Computed values

Pm-3m LaAlO3(110), distorted by relaxation, on Im-3m Mo(110) by r2SCAN+rVV10 (remark: this method missed its lab check) => electronic contribution to the film's out-of-plane dielectric constant 4.45
P63/mmc BN(0001) on P-6m2 WC(11-20) by r2SCAN+rVV10 (remark: this method missed its lab check) => electronic contribution to the film's out-of-plane dielectric constant 2.73
rhombohedral LaAlO₃(01-12) deposited on fcc Rh(100) by r2SCAN+rVV10 (remark: this method missed its lab check) => electronic contribution to the film's out-of-plane dielectric constant 4.44
P41212 SiO2(001) on Fm-3m Ni(100) by r2SCAN+rVV10 (remark: this method missed its lab check) => electronic contribution to the film's out-of-plane dielectric constant 2.25
tetragonal LaOCl(001) deposited on 1L WSe₂ by r2SCAN+rVV10 (remark: this method missed its lab check) => electronic contribution to the film's out-of-plane dielectric constant 3.95
tetragonal HfO₂(001) (distorted by relaxation) deposited on orthorhombic NiSi(001) by r2SCAN+rVV10 (remark: this method missed its lab check) => electronic contribution to the film's out-of-plane dielectric constant 4.61
zircon-type ZrSiO₄(110) deposited on bcc Mo(110) by r2SCAN+rVV10 (remark: this method missed its lab check) => electronic contribution to the film's out-of-plane dielectric constant 3.83
cubic ZrO₂(110) (distorted by relaxation) deposited on cubic TiC(100) by r2SCAN+rVV10 (remark: this method missed its lab check) => electronic contribution to the film's out-of-plane dielectric constant 5.31
rhombohedral Al₂O₃(0001) deposited on 1L MoS₂ by r2SCAN+rVV10 (remark: this method missed its lab check) => electronic contribution to the film's out-of-plane dielectric constant 3.09
trigonal GeO₂(10-10) deposited on 1L MoSe₂ by r2SCAN+rVV10 (remark: this method missed its lab check) => electronic contribution to the film's out-of-plane dielectric constant 3.00
SiO₂(100) [I-42d] deposited on cubic NiAl(110) by r2SCAN+rVV10 (remark: this method missed its lab check) => electronic contribution to the film's out-of-plane dielectric constant 2.20
cubic HfO₂(111) (distorted by relaxation) deposited on hexagonal Co(0001) by r2SCAN+rVV10 (remark: this method missed its lab check) => electronic contribution to the film's out-of-plane dielectric constant 4.81
trigonal Ca(OH)₂(0001) deposited on bcc W(110) by r2SCAN+rVV10 (remark: this method missed its lab check) => electronic contribution to the film's out-of-plane dielectric constant 2.49
R3c LiTaO3(11-20) on Fm-3m TiN(100) by r2SCAN+rVV10 (remark: this method missed its lab check) => electronic contribution to the film's out-of-plane dielectric constant 4.70
rock-salt MgO(100) deposited on fcc Pt(100) by r2SCAN+rVV10 (remark: this method missed its lab check) => electronic contribution to the film's out-of-plane dielectric constant 3.02
trigonal GeO₂(10-10) deposited on hexagonal WN(0001) by r2SCAN+rVV10 (remark: this method missed its lab check) => electronic contribution to the film's out-of-plane dielectric constant 2.99
trigonal La₂O₃(0001) deposited on cubic NiAl(111) by r2SCAN+rVV10 (remark: carriers leaked into the film; this method missed its lab check) => electronic contribution to the film's out-of-plane dielectric constant 4.43
P-3m1 Ca(OH)2(0001) on Fm-3m Ni(111) by r2SCAN+rVV10 (remark: this method missed its lab check) => electronic contribution to the film's out-of-plane dielectric constant 2.49